{"formula": "Ti₂ZrHfS₈", "sg": "P1", "xc": "PW91", "remark": "doubtful: it includes the strain energy of another functional's geometry", "energy of mixing from HfTiS4 and ZrTiS4 in the Pc structure [meV/atom]": -0.003}